Computed values

Sc3Ru3GaGe2 in P-62m, hexagonal; r2SCAN; field gradient Vzz (Ge) 10.1 ×10²¹ V/m²; field gradient's asymmetry (Ge) 0.00; quadrupole coupling size (Ge) 47.9 MHz; highest NQR line (Ge) 7.98 MHz
ZnNiGe2O6 in P21/c, monoclinic; r2SCAN+U; field gradient Vzz (Zn) -6.81 ×10²¹ V/m²; field gradient's asymmetry (Zn) 0.24; quadrupole coupling size (Zn) 20.1 MHz; highest NQR line (Zn) 5.95 MHz; field gradient Vzz (Ni) -1.42 ×10²¹ V/m²; field gradient's asymmetry (Ni) 0.34
Sr3Pd2Zn in Pnma, orthorhombic; r2SCAN; field gradient Vzz (Zn) 6.34 ×10²¹ V/m²; field gradient's asymmetry (Zn) 0.11; quadrupole coupling size (Zn) 18.7 MHz; highest NQR line (Zn) 5.60 MHz
Sc4Ir7Si6 in Im-3m, cubic; r2SCAN; field gradient Vzz (Sc) 7.65 ×10²¹ V/m²; field gradient's asymmetry (Sc) 0.00; quadrupole coupling size (Sc) 40.7 MHz; highest NQR line (Sc) 8.72 MHz; field gradient Vzz (Si) -0.08 ×10²¹ V/m²; field gradient's asymmetry (Si) 0.00
Ce3UN6 in R-3; r2SCAN; field gradient Vzz (Ce) -18.0 ×10²¹ V/m²; field gradient's asymmetry (Ce) 0.06
YScB12 in P4/mmm, tetragonal; r2SCAN; field gradient Vzz (Y) 0.06 ×10²¹ V/m²; field gradient's asymmetry (Y) 0.00; field gradient Vzz (Sc) -0.12 ×10²¹ V/m²; field gradient's asymmetry (Sc) 0.00; quadrupole coupling size (Sc) 0.624 MHz; highest NQR line (Sc) 0.134 MHz
SrAg2SiSe2S2 in C2, monoclinic; r2SCAN; field gradient Vzz (Ag) -11.7 ×10²¹ V/m²; field gradient's asymmetry (Ag) 0.90; field gradient Vzz (Sr) -3.60 ×10²¹ V/m²; field gradient's asymmetry (Sr) 0.02; quadrupole coupling size (Sr) 26.5 MHz; highest NQR line (Sr) 4.42 MHz
Rh4Sb3Te5 in R3, rhombohedral; r2SCAN; field gradient Vzz (Sb) 28.6 ×10²¹ V/m²; field gradient's asymmetry (Sb) 0.08; quadrupole coupling size (Sb) 376 MHz; highest NQR line (Sb) 113 MHz
Rh2CuZn in C2/m, monoclinic; r2SCAN; field gradient Vzz (Zn) -4.93 ×10²¹ V/m²; field gradient's asymmetry (Zn) 0.15; quadrupole coupling size (Zn) 14.6 MHz; highest NQR line (Zn) 4.35 MHz
InSnS2Br in P21/m; r2SCAN+rVV10; field gradient Vzz (In) 12.1 ×10²¹ V/m²; field gradient's asymmetry (In) 0.86; quadrupole coupling size (In) 226 MHz; highest NQR line (In) 35.3 MHz; field gradient Vzz (Sn) -14.2 ×10²¹ V/m²; field gradient's asymmetry (Sn) 0.16
Cs2KCoF6 in Immm, orthorhombic; r2SCAN+U; field gradient Vzz (Cs) -0.91 ×10²¹ V/m²; field gradient's asymmetry (Cs) 0.76; quadrupole coupling size (Cs) 0.076 MHz; highest NQR line (Cs) 0.015 MHz; field gradient Vzz (K) -0.28 ×10²¹ V/m²; field gradient's asymmetry (K) 0.58
Cr5Al in Cmmm, orthorhombic; r2SCAN; field gradient Vzz (Al) 0.47 ×10²¹ V/m²; field gradient's asymmetry (Al) 0.92; quadrupole coupling size (Al) 1.68 MHz; highest NQR line (Al) 0.450 MHz
Sc2Pt4Al3 in Cmce, orthorhombic; r2SCAN; field gradient Vzz (Sc) 1.43 ×10²¹ V/m²; field gradient's asymmetry (Sc) 0.88; quadrupole coupling size (Sc) 7.61 MHz; highest NQR line (Sc) 1.49 MHz
PbLa2S4 in I-42d, tetragonal; r2SCAN; field gradient Vzz (Pb) 14.0 ×10²¹ V/m²; field gradient's asymmetry (Pb) 0.00; field gradient Vzz (La) 7.98 ×10²¹ V/m²; field gradient's asymmetry (La) 0.57; quadrupole coupling size (La) 39.7 MHz; highest NQR line (La) 8.22 MHz
sodium hydrogen selenate (NaHSeO4) in P21/c, monoclinic; r2SCAN; field gradient Vzz (Na) -0.26 ×10²¹ V/m²; field gradient's asymmetry (Na) 0.47; quadrupole coupling size (Na) 0.656 MHz; highest NQR line (Na) 0.340 MHz; field gradient Vzz (H) 2.79 ×10²¹ V/m²; field gradient's asymmetry (H) 0.17
RbAuBrCl2 in C2/m, monoclinic; r2SCAN+rVV10; field gradient Vzz (Rb) 0.57 ×10²¹ V/m²; field gradient's asymmetry (Rb) 0.10; quadrupole coupling size (Rb) 1.85 MHz; highest NQR line (Rb) 0.926 MHz; field gradient Vzz (Br) 37.9 ×10²¹ V/m²; field gradient's asymmetry (Br) 0.02
SrAg2In in P63/mmc; r2SCAN; field gradient Vzz (Sr) -2.99 ×10²¹ V/m²; field gradient's asymmetry (Sr) 0.00; quadrupole coupling size (Sr) 22.1 MHz; highest NQR line (Sr) 3.68 MHz; field gradient Vzz (Ag) 10.5 ×10²¹ V/m²; field gradient's asymmetry (Ag) 0.00
Li2AgBrCl2 in Cmc21, orthorhombic; r2SCAN; field gradient Vzz (Li) 0.033 ×10²¹ V/m²; field gradient's asymmetry (Li) 0.05; quadrupole coupling size (Li) 0.032 MHz; highest NQR line (Li) 0.016 MHz; field gradient Vzz (Ag) 2.00 ×10²¹ V/m²; field gradient's asymmetry (Ag) 0.67
FrTlMnCl4 in P21/m, monoclinic; r2SCAN+U+rVV10; field gradient Vzz (Fr) 7.05 ×10²¹ V/m²; field gradient's asymmetry (Fr) 0.48; field gradient Vzz (Tl) 7.69 ×10²¹ V/m²; field gradient's asymmetry (Tl) 0.51; field gradient Vzz (Mn) 1.32 ×10²¹ V/m²; field gradient's asymmetry (Mn) 0.78
NaPdNp2Se4 in Cmcm, orthorhombic; r2SCAN; field gradient Vzz (Na) 0.24 ×10²¹ V/m²; field gradient's asymmetry (Na) 0.77; quadrupole coupling size (Na) 0.599 MHz; highest NQR line (Na) 0.328 MHz
C9H14Cl3HgN in Ama2, orthorhombic; r2SCAN+rVV10; field gradient Vzz (N) -0.62 ×10²¹ V/m²; field gradient's asymmetry (N) 0.84; quadrupole coupling size (N) 0.304 MHz; highest NQR line (N) 0.292 MHz
BaMg4Zn2 in Cmmm, orthorhombic; r2SCAN; field gradient Vzz (Ba) 3.67 ×10²¹ V/m²; field gradient's asymmetry (Ba) 0.17; quadrupole coupling size (Ba) 20.9 MHz; highest NQR line (Ba) 10.5 MHz; field gradient Vzz (Zn) -1.07 ×10²¹ V/m²; field gradient's asymmetry (Zn) 0.52
MgZnMoO4 in Imma, orthorhombic; r2SCAN+U; field gradient Vzz (Mg) -0.42 ×10²¹ V/m²; field gradient's asymmetry (Mg) 0.53; quadrupole coupling size (Mg) 2.03 MHz; highest NQR line (Mg) 0.581 MHz; field gradient Vzz (Zn) 1.70 ×10²¹ V/m²; field gradient's asymmetry (Zn) 0.64
FeRu6Al5 in Immm, orthorhombic; r2SCAN; field gradient Vzz (Fe) 0.26 ×10²¹ V/m²; field gradient's asymmetry (Fe) 0.59
ScHfCu10 in Pmmm, orthorhombic; r2SCAN; field gradient Vzz (Sc) 3.67 ×10²¹ V/m²; field gradient's asymmetry (Sc) 0.09; quadrupole coupling size (Sc) 19.5 MHz; highest NQR line (Sc) 4.17 MHz; field gradient Vzz (Hf) 19.0 ×10²¹ V/m²; field gradient's asymmetry (Hf) 0.11
Ta2Pd9Al in P4/mmm, tetragonal; r2SCAN; field gradient Vzz (Ta) 1.33 ×10²¹ V/m²; field gradient's asymmetry (Ta) 0.00; quadrupole coupling size (Ta) 102 MHz; highest NQR line (Ta) 21.8 MHz; field gradient Vzz (Al) -0.05 ×10²¹ V/m²; field gradient's asymmetry (Al) 0.00
Hf3Fe2Au in P4/mmm, tetragonal; r2SCAN; field gradient Vzz (Fe) 1.28 ×10²¹ V/m²; field gradient's asymmetry (Fe) 0.00
C13H11CdCl2NO5 in P21, monoclinic; r2SCAN+rVV10; field gradient Vzz (N) 1.82 ×10²¹ V/m²; field gradient's asymmetry (N) 0.64; quadrupole coupling size (N) 0.900 MHz; highest NQR line (N) 0.819 MHz; field gradient Vzz (Cd) -2.68 ×10²¹ V/m²; field gradient's asymmetry (Cd) 0.44
Sr4GeTeBr2 in P2/m, monoclinic; r2SCAN+rVV10; field gradient Vzz (Ge) 4.10 ×10²¹ V/m²; field gradient's asymmetry (Ge) 0.25; quadrupole coupling size (Ge) 19.4 MHz; highest NQR line (Ge) 3.22 MHz; field gradient Vzz (Te) 5.66 ×10²¹ V/m²; field gradient's asymmetry (Te) 0.55
Sr2Pt2In3Sn in Cm, monoclinic; r2SCAN; field gradient Vzz (Sn) 12.5 ×10²¹ V/m²; field gradient's asymmetry (Sn) 0.27
Ac2MnSbS6 in P21/c, monoclinic; r2SCAN; field gradient Vzz (Sb) 5.87 ×10²¹ V/m²; field gradient's asymmetry (Sb) 0.42; quadrupole coupling size (Sb) 77.1 MHz; highest NQR line (Sb) 22.4 MHz
KYGe2O6 in C2/c, monoclinic; r2SCAN; field gradient Vzz (K) 1.79 ×10²¹ V/m²; field gradient's asymmetry (K) 0.29; quadrupole coupling size (K) 2.61 MHz; highest NQR line (K) 1.32 MHz; field gradient Vzz (Y) 6.32 ×10²¹ V/m²; field gradient's asymmetry (Y) 0.21